{"compound": "Ti2ICl5", "space_group": "Amm2", "method": "r2SCAN+U+rVV10", "hole mass (along a) [m_e]": 0.93, "hole mass (along c) [m_e]": 3.5, "hole mass (along b) [m_e]": 48}
{"compound": "SrEr2Se4", "space_group": "Pnma", "method": "r2SCAN+rVV10", "remark": "4f levels left out", "calculated band gap [eV]": 1.75}
{"compound": "intermetallic Mg2MnPd6", "space_group": "P4_2/mnm", "method": "r2SCAN", "states at the Fermi level [per eV per atom]": 0.34}
{"compound": "intermetallic Hf3Ni2Zn", "space_group": "P4/mmm", "method": "r2SCAN", "absorption of a small sphere in water (400 to 700 nm) [μm²/μm³]": 18, "absorption of a small sphere in water (700 to 1350 nm) [μm²/μm³]": 6.5}
{"compound": "H2SeO3", "space_group": "P2_12_12_1", "method": "r2SCAN+rVV10", "gap slope with pressure [meV/GPa]": -69.5, "calculated gap slope with log volume [eV]": 1.52, "calculated least direct gap slope with log volume [eV]": 1.29, "hydrostatic bulk modulus [GPa]": 21.9}
{"compound": "indium aluminum fluoride (InAl2F9)", "space_group": "P321", "method": "r2SCAN", "hole mass (in the ab plane) [m_e]": 7.4, "hole mass (along c) [m_e]": 4.7}
{"compound": "intermetallic CrMn4Al3", "space_group": "P4/mmm", "method": "r2SCAN", "resistivity times mean free path along worst axis [×10⁻¹⁶ Ω m²]": 26.5}
{"compound": "cesium potassium indium oxide (CsK2InO3)", "space_group": "C2/m", "method": "r2SCAN", "quadrupole coupling size (In) [MHz]": 286, "highest NQR line (In) [MHz]": 47.6}
{"compound": "MgCuZn11", "space_group": "C2/m", "method": "r2SCAN", "unscreened plasma energy of free electrons [eV]": 7.01, "least unscreened plasma energy over polarisations [eV]": 6.62, "lowest plasmon [eV]": 12.05, "plasmonic quality −ε1/ε2 at 633 nm": 0.92, "sunlight absorbed by an opaque piece [%]": 19, "daylight through a 10 nm film [%]": 13}
{"compound": "C12H5Cl2N5O7", "space_group": "P-1", "method": "r2SCAN+rVV10", "energy above hull [meV/atom]": 626, "cohesive energy [eV/atom]": 4.89, "density [g/cm³]": 1.94}
{"compound": "intermetallic SrCa2Zn2", "space_group": "Cmmm", "method": "r2SCAN", "elastic constant (C11) [GPa]": 47.1, "elastic constant (C12) [GPa]": 18.4, "elastic constant (C13) [GPa]": 22.3, "elastic constant (C22) [GPa]": 33.0, "elastic constant (C23) [GPa]": 18.6, "elastic constant (C33) [GPa]": 33.8}
{"compound": "calcium cobalt neptunium oxide (Ca2CoNpO6)", "space_group": "P2_1/c", "method": "HSE06", "calculated least direct gap [eV]": 3.32}
{"compound": "cerium iron antimonide (CeFe4Sb12)", "space_group": "Im-3", "method": "r2SCAN", "electrons per atom (filled shells, Sb 5s)": 1.7, "band centre from the Fermi level (filled shells, Sb 5s) [eV]": -9.31, "electrons per atom (filled shells, Sb 5p)": 3.3, "band centre from the Fermi level (filled shells, Sb 5p) [eV]": -3.12}
{"compound": "intermetallic MoCo2Ru", "space_group": "P4/mmm", "method": "r2SCAN", "log moment slope with log volume": 3.80, "hydrostatic bulk modulus [GPa]": 218}
{"compound": "Mg2S2O7", "space_group": "P-1", "method": "r2SCAN", "elastic constant (C45) [GPa]": -14.7, "elastic constant (C46) [GPa]": -0.3, "elastic constant (C56) [GPa]": -3.5}
{"compound": "intermetallic YAuPb", "space_group": "F-43m", "method": "r2SCAN", "states at the Fermi level [per eV per atom]": 0.034}